Simulation summary

When the ligand transfer F* + AlCl(CH3)2 → CH3* + AlFCl(CH3), which hands CH3 to a top Hf atom (originally bonded to 6 F; already with 2 CH3 in place of as many F) on HfF4(100) surface (cell area 1.52 nm²) is calculated with r2SCAN+rVV10, the q_TS(F) of the reacting atom (Bader) is -0.84 e, the q_TS(Al) of the reacting atom (Bader) is 2.51 e and the q_TS(C) of the reacting atom (Bader) is -0.65 e.